DFT results

PBE gives the (110) surface of TaVRu2 in P4/mmm (4.1 Å film) a work function φ of 4.18 eV.